First-principles data

compound; space group; functional; remark; formation energy referenced to the Pm3̄n phases of Ta₃Sn and Ta₃In [meV per atom]
cubic Ta₆InSn; Pm3̄, No. 200; SevenNet-0 (machine-learned potential); doubtful: the cell and its end members may not have kept one structure; -2.459